Computed values

* La diffusion along the coincident-site Rh(111)/Al2O3(0001) heterointerface (Al-terminated α-Al2O3), 3:1 coincidence cell, rotation angle 30°, Al2O3 strained by -2.2% and -2.2%: DFT (r2SCAN) (remark: this method missed its lab check; an idealized interface; the cell's two interfaces act on each other across the thin layer) relative stability of substitutional La (energy above the lowest-energy La state there) 0.72 eV, energy difference between the substitutional La–vacancy pair on Rh sites and the most stable state of La there 0.00 eV